With r2SCAN, we obtain for O-doped Σ13 (510)[001] symmetric tilt grain boundary in bcc W (minimum-energy interstitial configuration, one solute per 0.77 nm²) (remark: this method missed its lab check) a segregation energy from an interstitial site in bulk W (negative if bound) of -3.44 eV.
With PBEsol, we obtain for Al₁ on 1.5% biaxially strained (tensile) graphene (remark: the same calculation in r2SCAN+rVV10 missed its lab check on barriers) a hopping diffusion barrier in the easiest direction of 0.142 eV.
With HSE06, we obtain for Br replacing F in rhombohedral YOF (space group R-3m) (atoms exchanged with reservoirs of the pure elements) (remark: not checked against measurements) a formation energy with Fermi level in mid gap of 5.91 eV, a most stable charge with Fermi level in mid gap of 0.00 e, a formation energy with Fermi level at valence band top (charge +2) of 3.78 eV and a formation energy with Fermi level at valence band top (charge 0) of 5.91 eV.
With RPBE ΔSCF on r²SCAN+rVV10 geometries, we obtain for a C atom (bonded to 2 H and 2 C; one of 2 alike) of intact adsorbed BuNH2 on bare Co(0001) surface (θ = 1.19 nm⁻²) (remark: not checked against measurements; the hole is probably overscreened in this small cell) a core-level C 1s binding-energy shift (relative to C bonded to 2 H and 2 C in gaseous BuNH2, a mean over 2 such atoms, after adding the adsorbate-free surface's work function) of -0.62 eV.
Calculations on Cu on one Ru site paired with Cl displaced from the center of a second, vacant Ru site in Ru (space group P6_3/mmc) (supercell of 96 sites, pair distance 3.50 Å, ideal sites 3.79 Å apart, 2 shared host neighbours, Cl with 3 neighbouring Ru) with RPBE on rescaled r²SCAN geometries (remark: the same calculation in r2SCAN missed its lab check on indium's pairs in Cu and Ag; may include binding to the vacancy beside Cl) yield a binding energy (positive if they attract) of 0.016 eV.
With HISS, we obtain for an O vacancy with added H near the interface of orthorhombic Hf0.5Zr0.5O2(100) on amorphous SiO2 (depth in a-SiO2 = 1.9 Å, relative to interface 1) (remark: one site in one model; the passivant doesn't stay bonded at the defect; not checked against measurements) a binding energy (positive if bound) relative to a free H atom (charge +1 before and after) of 5.13 eV and a binding energy (positive if bound) relative to a free H atom (Fermi level at mid-gap of orthorhombic Hf0.5Zr0.5O2) of 3.74 eV.
Calculations on a Ga atom (bonded to 4 O; 2.44 Å from the defect) at interstitial H (charge +1; as a hydroxyl; nearest metals Ga at 2.4 Å, Ga at 2.5 Å, Zn at 2.8 Å, In at 3.4 Å and Zn at 3.5 Å) in amorphous oxide with a metal composition of In:Ga:Zn = 1:3:6 with HSE06 on r²SCAN geometries (remark: such values missed their lab check; a learned potential made the glass) yield a quadrupole coupling C_Q of ⁷¹Ga of 21.3 MHz.
Calculations on a Ga atom (in C2H5Ga; bonded to C, and to 3 N of the surface) of reacted GaEt3 (split into C2H5Ga (on N) and 2 × C2H5 (on Si)) on bare β-Si3N4(0001) (coverage 0.67 per nm²) with r²SCAN ΔSCF on r²SCAN+rVV10 geometries (remark: not checked against measurements; the surface is metastable, as it has a lower form; other products may be lower) yield a core-level Ga 2p3/2 binding-energy shift (relative to Ga bonded to 3 C in gaseous GaEt3) of 0.20 eV, an initial-state part of the Ga 2p3/2 shift (relative to Ga bonded to 3 C in gaseous GaEt3) of 1.48 eV and a final-state (screening) part of the Ga 2p3/2 shift (relative to Ga bonded to 3 C in gaseous GaEt3) of -1.28 eV.
Calculations on the reaction Ga(CH3)3(g) → Ga(CH3)2* + CH3* (dissociative adsorption; Ga(CH3)2 goes to the N atom and CH3 to the Ga atom) at two bonded surface atoms (bare Ga and bare N) on clean In0.25Ga0.75N(10-10) surface (A = 1.39 nm² per surface cell) with r²SCAN+rVV10 (remark: not checked against measurements; one random arrangement of the alloy) yield an adsorption energy before reaction (negative if bound) of -1.84 eV and a reaction energy (from the separated reactants to the product) of -2.56 eV.
With r²SCAN+rVV10, we obtain for the reaction O-H* + Ta(NMe2)5 → O-Ta(NMe2)4* + HNMe2 (first ligand exchange) on hydroxylated hexagonal La2O3(0001), with 10.0 OH per nm² (1.20 nm² cell) (remark: this method missed its lab check on barriers) an activation barrier (from the adsorbed state) of 0.26 eV, a transition-state energy (relative to the separated reactants) of -1.04 eV, a reverse barrier (from the adsorbed products) of 0.98 eV and an overall barrier (largest rise from any state to a later one, desorption included) of 0.34 eV.
Calculations on a Zn atom (bonded to 4 O; 3.74 Å from the defect) at an O vacancy with one H 2.1 Å away (charge -1; as H on metal; the missing O was bonded to 1 Ga and 2 Zn; the metals nearest to the vacant site are Ga at 1.4 Å, Zn at 1.7 Å, Zn at 1.7 Å, Zn at 2.9 Å and Ga at 3.2 Å) in a-Ga-Zn-O (cation ratio Ga:Zn = 1:5) with r2SCAN (remark: such values missed their lab check; a learned potential made the glass; metals trap two of the electrons, and in HSE06 such forms are almost never as stable as charge +1) yield a quadrupole coupling C_Q of ⁶⁷Zn of 31.5 MHz and a field-gradient asymmetry η of 0.26.
With TASK on r²SCAN geometries, we obtain for R3m InGaZnO4 with 25% of the In atoms replaced by Pb (3.1×10²¹ cm⁻³) (crystalline, Ga and Zn in distinct layers, ordered neutral dopants, lattice constants fixed at pristine r2SCAN values, SOC neglected) (remark: not checked against measurements; its carriers are neither clearly free nor bound; the conduction band edge is ill-defined) a shift on doping of the lowest level into which the conduction band edge splits (majority spin) of -1.639 eV, a spectral weight of the lowest level into which the conduction band edge splits (majority spin) of 49 %, a shift on doping of the second-lowest level into which the conduction band edge splits (majority spin) of 0.926 eV and a spectral weight of the second-lowest level into which the conduction band edge splits (majority spin) of 48 %.
With r²SCAN ΔSCF on r²SCAN+rVV10 geometries, we obtain for a surface Ti atom (bonded to 6 O; 1.5 Å below the adsorbate-free surface's top heavy atom; Ti-O 1.83 to 2.18 Å) beside intact adsorbed ZrCl4 on hydroxylated anatase TiO2(001), with 4.7 terminal OH per nm² (coverage 0.78 per nm²) (remark: its lab check passed, but had no case like this; the real surface's full reconstruction is left out; less sure, as electrons probably drifted into a level that the hole pulls down; less sure for a transition metal in a compound) a core-level Ti 2p3/2 binding-energy shift (relative to the substrate's own line) of 0.00 eV and a final-state (screening) part of the Ti 2p3/2 shift (relative to the substrate's own line) of 0.01 eV.
Calculations on a Ga dangling bond with two Sb and one O back-bond near the Al2O3/Ga-terminated GaSb(001) interface (0.2 Å into the GaSb from interface 1, the upper cation-terminated (001) face of GaSb against Al2O3, total charge 0, reaction: Ga• + H2O → Ga-OH + H) with r²SCAN+rVV10 + transition-state theory with a kT/h prefactor (remark: one path at one site in one model; more than one step, with one saddle converged; the released atom ends up bonded, not free; the products have a lower arrangement; not checked against measurements) yield a log10 of the zero-point-corrected reverse rate per second (at 125 °C) of 2.8 and a log10 of the zero-point-corrected reverse rate per second (at 400 °C) of 7.1.
Calculations on a 2-atom In cluster on bare RuAl(110) (lowest flat-lying form) with PBEsol yield a shortest In-In distance within the cluster of 3.20 Å, a shortest distance to a surface Ru atom of 2.62 Å, a net Bader charge on the cluster of 0.50 e, a net Hirshfeld spin moment on the cluster of 0.0 μB and an adhesion energy against the free cluster frozen in this shape (positive if bound) of 5.66 eV.
With r²SCAN ΔSCF on r²SCAN+rVV10 geometries, we obtain for a Si atom (in SiH2; bonded to 2 H, and to 3 Al of the surface) of the adsorbed product of the step SiH2Cl* → SiH2* + Cl* (earlier: SiH2Cl2 dissociates at its bond to Cl) on bare Al(111) surface (θ = 0.91 nm⁻²) (remark: its lab check passed, but had no case like this; the product may have lower forms) a core-level Si 2p3/2 binding energy (from the Fermi level, calibrated to one measured line) of 99.23 eV.